| Formula | Space group | Case | Theory | Remark | Result |
|---|---|---|---|---|---|
| ordered Hf0.5Zr0.5O2 | Pc | W-vacancy pair (W_{Hf}–Va_{Hf}), polar orthorhombic phase, Hf and Zr in alternate (001) planes, charge -3, spin 1/2, about C1 symmetry, nucleus: Hf with 7 O at 2.07 to 2.21 Å, 3.75 Å from the atom with the most spin | r2SCAN on HSE06 geometries | - | integrated spin magnetization in the atom's Voronoi volume 0.002 electrons |
| amorphous InZnO_x (In/Zn = 1/2) | - | O atom (neighbours Zn at 1.95 Å (which has 4 O), Zn at 1.97 Å (4 O), In at 2.17 Å (5 O), In at 2.48 Å (6 O)), undefected host, quenched structure no. 6 | LAK ΔSCF on r2SCAN geometries | not checked against measurements; a learned potential made the glass | ΔBE(O 1s) relative to the O mean in the defect-free film -0.31 eV |
| amorphous In-Ga-Zn oxide (In:Ga:Zn = 1:3:2) | - | Ga atom (bonded to 5 O; to 4 O without the defect; 2.64 Å from the defect) at an O vacancy (charge 0; the missing O was bonded to 3 Ga; nearest metals Ga at 1.6 Å, Ga at 2.5 Å, Zn at 2.6 Å, Ga at 2.6 Å and Ga at 3.3 Å) | DFT (r2SCAN) | not checked against measurements; a learned potential made the glass; with the core hole its sign may differ | Ga 1s binding energy shift in the initial-state approximation, relative to the Ga mean in the pristine film 0.28 eV; defect-induced initial-state shift in the Ga 1s binding energy of the same atom -0.33 eV |
| ordered In0.5Ga0.5As | - | primary Ga recoil, CuAu-ordered zinc blende, PKA bonded to 4 As, 144-atom supercell, 0 K, recoil along [0.33 -1 -0.5], 25° from the nearest bond direction, impact parameter 1.0 Å to the As atom 2.3 Å ahead, single trajectory at E_PKA = 11.9 eV | r2SCAN molecular dynamics | - | PKA displacement at t = 57.13 fs 1.86 Å; PKA displacement at t = 90.4 fs 2.53 Å; PKA displacement at t = 131.74 fs 2.80 Å; PKA displacement at t = 199.24 fs 2.61 Å; PKA displacement at t = 290.06 fs 2.58 Å; PKA displacement at t = 436.63 fs 2.53 Å |
| β-phase Si3N4(0001) with mixed surface termination, 6.0 NH2 plus 6.0 NH per nm² | - | etch step (*N)Si(OH)3 + H2O(g) + NH3(g) → *NH + NH3(g) + Si(OH)4(g) (H2O breaking the last Si-N back bond, with NH3 as the proton's relay; once the site has reacted with 2 H2O), lateral cell area of 1.50 nm² | r2SCAN+rVV10 | not checked against measurements | ΔE (separated reactants → separated products) -0.10 eV |
| the reaction hfac* → CHC(CF3)O* + CF3CO* on Ir(100) | - | hfac: hexafluoroacetylacetonate | RPBE//rev-vdW-DF2 | not checked against measurements | reaction energy with each species adsorbed separately -0.61 eV |
| a bilayer of GaSe-type In2SSe (S-In-In-Se from the bottom) in AbbA BccB stacking | - | sites lettered from the bottom, anions in capitals | rev-vdW-DF2 | not checked against measurements | valence band edge E_v relative to the vacuum above the top surface -5.854 eV; CBM energy referenced to the top-surface vacuum level -4.790 eV |
| reaction Ru(Me-amd)2(CO)2* → Ru(Me-amd)2(CO)* + CO* on Al-terminated RuAl(100) precovered with 2.5 CH3 per nm² | - | 1.61 nm² cell, Me-amd: N,N'-dimethylacetamidinate | RPBE//rev-vdW-DF2 | the barrier may be far too high, as the path may not begin at the reactant's lowest pose; the saddle has no imaginary mode on a rigid slab; DFT didn't follow the whole path | transition-state energy relative to the adsorbed reactant 1.55 eV; change in transition-state energy from the clean surface, with both energies relative to the gas 0.35 eV |
| a-InGaZnO (In:Ga:Zn = 1:1:2) | - | O atom (bonded to 2 In, 1 Ga and 1 Zn; 2.96 Å from the defect) at an O vacancy holding two H (charge 0; as two H on metals; the missing O was bonded to 1 In, 1 Ga and 2 Zn; nearest metals In at 2.1 Å, Zn at 2.1 Å, Zn at 2.1 Å, Ga at 2.5 Å and Zn at 3.4 Å) | DFT (r2SCAN) | not checked against measurements; a learned potential made the glass; with the core hole its sign may differ | O 1s binding energy shift in the initial-state approximation, relative to the O mean in the pristine film 0.54 eV; defect-induced initial-state shift in the O 1s binding energy of the same atom 0.10 eV |
| amorphous GaZnO_x (Ga/Zn = 1/1) | - | O atom (bonded to 1 Ga and 3 Zn; 3.71 Å from the defect) at an O vacancy (charge +2; the missing O was bonded to 2 Ga and 1 Zn; nearest metals Ga at 1.9 Å, Zn at 2.0 Å, Ga at 2.7 Å, Ga at 3.3 Å and Zn at 3.4 Å) | LAK on r2SCAN geometries | such values missed their lab check; a learned potential made the glass | ¹⁷O quadrupole coupling constant (C_Q) 3.04 MHz |
| amorphous In-Ga-Zn oxide (In:Ga:Zn = 1:4:1) | - | Ga atom (neighbours O at 1.82, 1.84, 1.96, 2.07 and 2.26 Å; nearest metal Zn at 2.97 Å; 2.34 Å from the defect) at interstitial H (charge +1; as a hydroxyl; nearest metals Ga at 2.3 Å, Zn at 2.4 Å, Zn at 2.4 Å, Ga at 2.7 Å and Ga at 3.0 Å) | LAK on r2SCAN geometries | such values missed their lab check; a learned potential made the glass | ⁷¹Ga C_Q -38.5 MHz; quadrupolar asymmetry parameter η_Q 0.09 |
| the aqueous oxidation of the Al-P bond of AlCl2(H2O)-PH2 (a cluster model of AlP) by Br2 | - | 3 further explicit waters, etchant at 1 mol/L, multistep oxidation | r2SCAN-D4/SMD//B3LYP-D4 | this method missed its lab check; rough, as its top isn't a saddle; the metal has fewer neighbors than in many solids, so may react far more easily than its film; the metal may hold too few waters; ωB97M-V's barriers on metals are below measured ones | overall free-energy barrier ΔG‡ (25 °C, largest climb from the reactants or any earlier minimum) 8.4 kJ mol⁻¹; common logarithm of the transition-state theory (TST) rate per bond per second in 1 molar etchant at 25 °C 11.3 |
| amorphous InZnO_x (In/Zn = 2/1) | - | O atom (of a hydroxyl; neighbours Zn at 1.98 Å (which has 4 O), Zn at 2.22 Å (5 O), In at 2.28 Å (6 O); H at 0.990 Å; 0.99 Å from the defect) at interstitial H (charge -1; as a hydroxyl; nearest metals Zn at 2.1 Å, Zn at 2.4 Å, In at 2.7 Å, In at 2.8 Å and In at 2.9 Å) | LAK ΔSCF on r2SCAN geometries | a learned potential made the glass; it may ionize in a larger cell; metals trap two of the electrons, and in HSE06 such forms are almost never as stable as charge +1; without the cell's charged background, about 0.2 eV higher per unit of positive charge | ΔBE(O 1s) relative to the O mean in the defect-free film 1.15 eV |
| bare GaAs(110) | - | etch step *Ga + *AsH2 + HF(g) → *Ga-F + AsH3(g) (HF turning AsH2 into AsH3; once the site has reacted with 2 HF), 1.35 nm² cell | rev-vdW-DF2//r2SCAN+rVV10 | not checked against measurements | intrinsic activation barrier (referenced to the adsorbed reactants) 0.09 eV; saddle-point energy relative to the separated-reactant asymptote -0.20 eV; reverse barrier from the adsorbed products 0.39 eV |
| ruthenium | P6_3/mmc | cleavage along a (0001) plane doped with Zr at Ru sites, Zr areal density 3.95 nm⁻², i.e. 1 per 4 in-plane primitive cells, uncharged cell, interlayer spacing 2.13 Å at the cut | RPBE on rescaled r2SCAN geometries | the same calculation in r2SCAN missed its lab check | relaxed ΔW_sep per Zr atom (bulk-to-surface E_seg, negative if embrittling) -0.84 eV; relative change in relaxed work of separation with respect to the pure crystal -10.7 % |
| vanadium nitride | P-6m2 | Sc incorporated on the vanadium sublattice (Sc_{V}), element-rich limits at μ_i = μ_i(pure element) or where a vacancy formation energy reaches zero, other compounds neglected | optB86b-vdW on r2SCAN geometries | not checked against measurements | solution energy of Sc under V-rich conditions, relative to bulk Sc 1.03 eV; solution energy of Sc under N-rich conditions, relative to bulk Sc -1.71 eV |